GGA-PBEsol gives Ti on a lattice site in face-centered cubic Au an on-site magnetic moment of the solute of 0.0 Bohr magnetons and a defect-induced change in total magnetic moment of 0.0 Bohr magnetons.

RPBE predicts that Ti on a lattice site in hcp Co has an on-site magnetic moment of the solute of -0.7 Bohr magnetons and a defect-induced change in total magnetic moment of -4.5 Bohr magnetons.

GGA-PBEsol predicts that vanadium (V, which isn't a vacancy) on Al's site next to a vacancy of Al in Al (Fm-3m) (in the lowest form on its migration path) has an on-site magnetic moment of the solute of 0.0 Bohr magnetons and a defect-induced change in total magnetic moment of 0.0 Bohr magnetons.

GGA-PBEsol gives Co on a lattice site in Ni (Fm-3m) an on-site magnetic moment of the solute of 1.7 Bohr magnetons and a defect-induced change in total magnetic moment of 1.1 Bohr magnetons.